Calculated properties

| crystal | system | functional | remark | infrared intensity (per cell, field normal to the surface) [km/mol] |
|---|---|---|---|---|
| low-cristobalite SiO$_2$(101) (single-silanol coverage: 4.9 nm⁻²) | band of the rock of CH2 bonded to C and Mo (mixed with the rock of CH3 bonded to C; one mode per cell) at the reacting site after the step O-MoCl4* + BEt3 → O-MoEtCl3* + BEt2Cl (earlier: MoCl5 binds at O-H and loses Cl as HCl), slab model with a cell area of 1.6 nm² | rev-vdW-DF2 | not checked against measurements; the product may have lower forms | 0.0 |